Calculated properties

According to DFT (r2SCAN), LuZr2B2 in P63/mmc has a total magnetic moment per atom of 0.21 μB/atom.
At the DFT (r2SCAN) level, Na₂ZrBr₆ in P2₁/c shows a total magnetic moment per atom of 0.00 μB/atom.